| Formula | Space group | Case | Functional | Remark | Result |
|---|---|---|---|---|---|
| beta-silicon carbide | - | Ta_C center, 1×10²⁰ cm⁻³ defects in the +1 charge state, Ta displaced from the lattice site on relaxation, without phonon–carrier scattering | r2SCAN + T-matrix and Boltzmann transport | this method missed its lab check on dopants that give free carriers | ⟨τ_ph-def⁻¹⟩ at 2 THz (mass difference only) 3.8 ns⁻¹; ⟨τ_ph-def⁻¹⟩ at 3 THz (mass difference only) 47 ns⁻¹; ⟨τ_ph-def⁻¹⟩ at 4 THz (mass difference only) 680 ns⁻¹; ⟨τ_ph-def⁻¹⟩ at 6 THz (mass difference only) 140 ns⁻¹; ⟨τ_ph-def⁻¹⟩ at 8 THz (mass difference only) 67 ns⁻¹; ⟨τ_ph-def⁻¹⟩ at 12 THz (mass difference only) 78 ns⁻¹ |
| rhombohedral indium gallium zinc oxide | #160 | Nb_Ga center, ordered approximant, net defect charge +2 e, 1×10²⁶ defects/m³, e-ph scattering omitted | r2SCAN + T-matrix and Boltzmann transport | this method missed its lab check on dopants that give free carriers; the real, disordered material conducts heat much less well | ⟨τ_ph-def⁻¹⟩ at 0.5 THz (mass difference only) 0.00063 ns⁻¹; ⟨τ_ph-def⁻¹⟩ at 1 THz (mass difference only) 0.010 ns⁻¹; ⟨τ_ph-def⁻¹⟩ at 1.5 THz (mass difference only) 0.056 ns⁻¹; ⟨τ_ph-def⁻¹⟩ at 2 THz (mass difference only) 0.18 ns⁻¹; ⟨τ_ph-def⁻¹⟩ at 3 THz (mass difference only) 0.39 ns⁻¹; ⟨τ_ph-def⁻¹⟩ at 4 THz (mass difference only) 3.7 ns⁻¹ |